crystal, symmetry, system, method, total magnetic moment per atom [μ_B/atom]
CuFeCl₄, "Cmmm, No. 65", -, PBEsol, 0.74
CrTiCN, "Cm, No. 8", +2.4% biaxial strain in the (001) plane, revTPSS, 0.00
Ru₂Co₂Ni, "R3m, No. 160", on the lattice of Fe2Co2Ni, LDA, 0.55
Fe₂Co₅Ni, "P4/mmm, No. 123", -, MS2, 1.84